When CH2NH adsorbed on Al/Co-terminated CoAl(110) is calculated with detailed balance with unit sticking on r2SCAN+rVV10//rev-vdW-DF2 (remark: the same calculation in rev-vdW-DF2 missed its lab check on binding energies; the slab's lower magnetic state isn't used), the log10(k_des/s⁻¹) at 200 °C is -7.0, the log10(k_des/s⁻¹) at 300 °C is -2.6 and the log10(k_des/s⁻¹) at 400 °C is 0.4.

We ran scalar-relativistic Hartree-Fock on an isolated system of one neutral sodium atom and one neutral chromium atom (lowest electronic state found, head-on collision, vs. center-of-mass energy) (remark: not checked against measurements) and found that its apsis of the collision at 1000 eV is 0.4128 Å and its apsis of the collision at 3000 eV is 0.2617 Å.

When the CH₂C(CH₂)CHO + O → CH₂C(CH₂)CO + OH reaction with all species adsorbed on Ru(10-11) is calculated with r2SCAN+rVV10//rev-vdW-DF2 (remark: the same calculation in rev-vdW-DF2 missed its lab check), the activation barrier with respect to the separately adsorbed reactants is 1.64 eV.

We ran r2SCAN meta-GGA on a freestanding 4.91-nm-thick (111)-oriented thin film of CoSi₂ (cobalt silicide) (Fm-3m) (48 atomic layers, Si termination top and bottom, bulk-truncated d_12(Si–Co) = 0.77 Å, 300 K, I ∥ [10-1], site-projected within atomic spheres) and found that its G_layer/G_total (ballistic, layer 7 from the top, Si) is 0.7 %, its G_layer/G_total (ballistic, layer 8 from the top, Co) is 4.9 %, its G_layer/G_total (ballistic, layer 9 from the top, Si) is 0.6 %, its G_layer/G_total (ballistic, layer 10 from the top, Si) is 0.6 %, its G_layer/G_total (ballistic, layer 11 from the top, Co) is 4.6 % and its G_layer/G_total (ballistic, layer 12 from the top, Si) is 0.6 %.

When ZnMe2 adsorbed on bare bixbyite In2O3(111) (adsorbed as the whole molecule, 0.56 per square nanometre) is calculated with r2SCAN+rVV10 (remark: not checked against measurements; at best metastable, as a reacted form is lower in r2SCAN+rVV10), the E_ad (negative values indicate attraction to the surface) is -1.16 eV.

When the gas-phase reaction RuO4 + Si(NH2)4 → RuO3(NHSi(NH2)3)(OH) (second reactant: a molecular model of an amino group; surface modeled: silicon nitride) is calculated with ωB97M-V//ωB97X-D3(BJ) (remark: not checked against measurements; spin-contaminated; part of the path wasn't followed, so the barrier may be higher), the ΔH‡(298 K) relative to separated reactants on the singlet surface is 130.1 kJ/mol.

We ran PBE0-D3(BJ) on the gas-phase reaction Si(OMe)3(OtBu) → Si(OMe)2(OtBu) + OMe and found that its r(Si-O), leaving ligand, reactant geometry is 1.628 Å, its total Wiberg-Mayer bond order to the leaving ligand is 0.76, its inverse compliance constant of the breaking bond is 487 N/m, its Bader fragment charge of the leaving ligand before dissociation is -0.82 e and its non-ZPE-corrected dissociation energy to fragments in their unrelaxed geometries is 514 kJ/mol.

When Ti on Al's site in Al2Ti (Cmmm) (site of multiplicity 2 and symmetry mmm, lowest such form found, with the a axis shorter than b) is calculated with r2SCAN + dilute-defect thermodynamics (remark: not checked against measurements; uses lower magnetic states in which it wasn't relaxed), the effective formation energy at 300 °C in the stoichiometric crystal is 1.16 eV, the effective formation energy at 300 °C with 0.2 at.% excess Al is 2.33 eV and the effective formation energy at 300 °C with 0.2 at.% excess Ti is 0.00 eV.

We ran r2SCAN+rVV10 on (cyclopentadienyl)tris(dimethylamido)hafnium adsorbed on a full inhibitor layer of pivalic acid (bound by tBuCOOH + OH* → C5H9O2* + H2O; 3.3 per nm²) on a-HfO₂ (6.7 OH/nm²) (slab cell with a surface area of 1.19 nm²) (remark: not checked against measurements; one patch of a glass that a learned potential made) and found that its energy of molecular adsorption, with negative values meaning bound is -0.66 eV.

When MoCl5 adsorbed on a full inhibitor layer of 1,2,4-triazole (bound by triazole → C2H3N3*; 2.6 per nm²) on bare Mo(110) (1.54 nm² cell) is calculated with optB88-vdW//r2SCAN+rVV10 (remark: not checked against measurements), the energy of molecular adsorption, with negative values meaning bound is -2.24 eV.

We ran r2SCAN + Boltzmann transport with electron-phonon scattering on Cu3Au-type Pd₃Pb (remark: this method missed its lab check on Hall coefficients for a constant mean free path) and found that its initial slope dρ_H/dB of the ordinary Hall resistivity at 295 K (negative if electron-like) is 80.0 ×10⁻¹⁰ m³/C and its lattice-scattering-limited Hall mobility at 295 K is 280 cm²/(V s).

When an O atom (bonded to 4 Zn; 3.99 Å from the defect) at interstitial H (charge +1; as a hydroxyl; nearest metals Zn at 2.3 Å, Zn at 2.3 Å, Zn at 2.5 Å, Zn at 2.5 Å and In at 2.6 Å) in amorphous indium-zinc oxide (1:3 In:Zn) is calculated with LAK on r2SCAN geometries (remark: such values missed their lab check; a learned potential made the glass), the ¹⁷O quadrupole coupling constant (C_Q) is 2.95 MHz.

We ran HSE06 hybrid DFT on a B atom occupying a Si lattice site in β-Si₃N₄ (remark: not checked against measurements) and found that its E_ZPL (electron capture, initial charge 0) is 4.96 eV, its Franck–Condon shift for electron capture at charge 0 is 0.89 eV, its mean phonon energy E_ph for capture of an electron by the 0 charge state is 93 meV, its Huang–Rhys factor S (lower bound, electron capture, q = 0) is 9.6, its classical nonradiative multiphonon (NMP) barrier for electron capture in charge state 0 is 4.62 eV and its luminescence band maximum for radiative capture of an electron by the defect with charge 0 is 4.07 eV.

We ran r2SCAN+rVV10 on CO₂ on the Ti-ended clean TiN(111) slab (adsorbed as the whole molecule, 1.08 per square nanometre) (remark: the slab's magnetism is unchecked; the slab's magnetism is probably much exaggerated; at best metastable, as a reacted form is lower in r2SCAN+rVV10) and found that its shortest bond length between an O atom of the adsorbate and an Ti atom of the surface is 2.15 Å, its shortest bond length between an C atom of the adsorbate and an Ti atom of the surface is 2.12 Å and its largest Δd(C-O) on adsorption is 0.210 Å.

When an O atom (bonded to 2 Ga and 1 Zn; 3.15 Å from the defect) at interstitial H (charge -1; as a hydroxyl; nearest metals Zn at 2.4 Å, Zn at 2.4 Å, Ga at 2.6 Å, In at 2.9 Å and In at 3.5 Å) in amorphous InGaZnO4 of low density (5.24 g/cm³) is calculated with r2SCAN meta-GGA (remark: such values missed their lab check; a learned potential made the glass; it may ionize in a larger cell; metals trap two of the electrons, and in HSE06 such forms are almost never as stable as charge +1), the ¹⁷O quadrupole coupling constant (C_Q) is 5.40 MHz and the quadrupolar asymmetry parameter η_Q is 0.16.

When a Ge atom occupying an As lattice site in GaAs (gallium arsenide) (charge -1, atom: Ga with 1 Ge at 2.40 Å and 3 As at 2.47 Å, 2.4 Å from the defect) is calculated with PBEsol ΔSCF on r2SCAN geometries (remark: such values missed their lab check, which had only other elements; one k-point can split like atoms by about 0.3 eV), the E_B(Ga 2p) − E_B(Ga 2p, perfect crystal) is -0.55 eV.

When Pca2₁ ZrO₂ (single-domain (001) epitaxial film at +3% in-plane biaxial strain, 1 ∥ long axis, 3 ∥ polarization defined relative to the fluorite phase) is calculated with r2SCAN meta-GGA (remark: not checked against measurements), the elastic stiffness C11 is 114 GPa, the elastic stiffness C22 is 334 GPa, the elastic stiffness C33 is 329 GPa, the elastic stiffness C23 is 96 GPa, the elastic stiffness C13 is 28 GPa and the elastic stiffness C12 is 9 GPa.

We ran r2SCAN meta-GGA on a near-interfacial V_O center in the Al₂O₃ (amorphous)/β-Ga₂O₃(-201) stack (1.1 Å into the β-Ga2O3 from interface 1, total charge +2, reaction: H in the O vacancy + H on a nearby anion → the vacancy + H2) (remark: one path at one site in one model; not checked against measurements) and found that its E_a,rev is 0.22 eV.

We ran PBEsol ΔSCF on r2SCAN+rVV10 geometries on a C atom (in C2H5Al; bonded to 2 H and Al) of the adsorbed product of the step O-AlMe2* + H → O-AlMe(CH2)* + H2 (earlier: AlMe3 monomer binds at O-H and loses Me as CH4) on low-cristobalite SiO₂ (101) facet terminated by single silanols at 4.9/nm² (surface coverage 0.61 nm⁻²) (remark: its lab check passed, but had no case like this; the product may have lower forms; less sure, as electrons probably drifted into a level that the hole pulls down; about the mean of a spin-split line) and found that its C 1s XPS peak position on a binding-energy scale zeroed at the adsorbate-free surface's vacuum level and calibrated with one measured line is 290.02 eV.

We ran harmonic transition-state theory on optB88-vdW//rev-vdW-DF2 on SiBr₂Cl* dissociation into SiBr₂* and Cl* on the Si-terminated C49-TiSi₂(021) surface (a < c < b) (remark: the same calculation in rev-vdW-DF2 missed its lab check on barriers; the saddle has no imaginary mode on a rigid slab; the barrier may be too low, as DFT didn't follow the whole path) and found that its log10 of the forward rate constant in s⁻¹ at 200 °C is 8.1, its log10 of the forward rate constant in s⁻¹ at 300 °C is 8.8, its log10 of the forward rate constant in s⁻¹ at 400 °C is 9.4 and its lg(k_rev/s⁻¹) at 300 °C, site-normalised, unit coverages is 4.1.

We ran HSE06 ΔSCF on r2SCAN+rVV10 geometries on a Co atom (bonded to 6 C, and to Si of the surface) of intact adsorbed CoCp(CO)2 on bare Si(100), with buckled dimers (p(2×2)) (coverage 0.85 per nm²) (remark: its lab check passed, but had no case like this; partly dissociated, with a bond stretched by over 18%; its calibration, in a metal, may not carry over; less sure, as electrons probably drifted into a level that the hole pulls down; less sure for a transition metal in a compound) and found that its Co 2p3/2 XPS peak position on a binding-energy scale zeroed at the adsorbate-free surface's vacuum level and calibrated with one measured line is 786.23 eV.

When a Ti atom occupying a Ga lattice site in GaN (gallium nitride) (charge 0, spin 1/2, about Cs symmetry, nucleus: Ga with 4 N at 1.94 to 1.95 Å, 3.2 Å from the atom with the most spin, mean of 2 alike) is calculated with HSE06 hybrid DFT, the Voronoi spin population of the atom is 0.005 electrons, the s-projected spin magnetization within the atom's PAW sphere is 0.003 electrons and the integrated p spin density inside the atomic PAW sphere is 0.003 electrons.

When bond scission in SiH₃Cl* yielding SiH₂Cl* + H* on hexagonal MoSi₂(10-11) terminated by Si atoms is calculated with rev-vdW-DF2 (remark: the saddle is mainly another motion than the bond's breaking; further bonds break past the saddle), the Si-H separation at the saddle point for the dissociating bond is 1.51 Å, the imaginary frequency of the transition state (magnitude, rigid slab) is 47 cm^-1, the net QTAIM charge on the adsorbate in the transition state is -0.03 e and the ΔZPE‡ (forward) is -0.03 eV.

When interstitial H at the coincidence interface of C54 TiSi2(001) with Ta-terminated WC-type TaN(0001) (one solute per 1.38 nm² of interface, 7:19 surface-cell match, rotation angle 4.2°, TaN under -1.2% and -1.8% in-plane strain, a shortest, c longest) is calculated with r2SCAN meta-GGA (remark: not checked against measurements; an idealized interface, with no sites tried inside the TaN; the host has moments that may be an artifact), the energy of the solute at its most stable segregation site minus that at an interstitial site in bulk TiSi₂ is -0.68 eV.